crystal; symmetry; method; result
Rb2LiGdI6; Fm-3m, No. 225; r²SCAN+rVV10; "effective valence band density of states (300 K) 2.4e+20 cm^-3; ΔE to next VB (same spin) 0.00 eV; absolute VBM↑–VBM↓ separation 0.01 eV"
RbPuO(AsO4); C2/c, No. 15; r2SCAN; "effective valence band density of states (300 K) 7.9e+20 cm^-3; ΔE to next VB (same spin) 0.20 eV; absolute VBM↑–VBM↓ separation 1.66 eV"
Co4InO8; Cm, No. 8; r²SCAN+U; "effective valence band density of states (300 K) 7.4e+20 cm^-3; ΔE to next VB (same spin) 0.09 eV; absolute VBM↑–VBM↓ separation 0.01 eV"
Tl2CdNpCl8; P2/m, No. 10; r²SCAN+rVV10; "effective valence band density of states (300 K) 4.6e+19 cm^-3; ΔE to next VB (same spin) 0.16 eV; absolute VBM↑–VBM↓ separation 0.18 eV"
TlCrSn2Cl8; P-1, No. 2; r²SCAN+U+rVV10; "effective valence band density of states (300 K) 7.6e+19 cm^-3; ΔE to next VB (same spin) 0.26 eV; absolute VBM↑–VBM↓ separation 0.01 eV"
LiLa2TcO6; P21/c; r2SCAN; "effective valence band density of states (300 K) 4e+20 cm^-3; ΔE to next VB (same spin) 0.00 eV; absolute VBM↑–VBM↓ separation 1.74 eV"
BaPuO3; Pnma; r2SCAN; "effective valence band density of states (300 K) 3.9e+19 cm^-3; ΔE to next VB (same spin) 0.08 eV; absolute VBM↑–VBM↓ separation 1.96 eV"
Na2CePmS4; P2/m, No. 10; r2SCAN; "effective valence band density of states (300 K) 1.4e+21 cm^-3; ΔE to next VB (same spin) 1.95 eV; absolute VBM↑–VBM↓ separation 2.01 eV"
Ba2CdPuS5; Cmc21, No. 36; r²SCAN+rVV10; "effective valence band density of states (300 K) 8.6e+19 cm^-3; ΔE to next VB (same spin) 0.00 eV; absolute VBM↑–VBM↓ separation 0.25 eV"
InVSbF6; P3, No. 143; r²SCAN+U+rVV10; "effective valence band density of states (300 K) 5.1e+20 cm^-3; ΔE to next VB (same spin) 0.00 eV; absolute VBM↑–VBM↓ separation 1.22 eV"
CoZr2S4; Cm, No. 8; r2SCAN; "effective valence band density of states (300 K) 1.2e+20 cm^-3; ΔE to next VB (same spin) 0.03 eV; absolute VBM↑–VBM↓ separation 0.20 eV"
CeSe2Cl2; C2/m, No. 12; r²SCAN+rVV10; "effective valence band density of states (300 K) 5.8e+20 cm^-3; energy offset between the first and second valence bands 0.56 eV"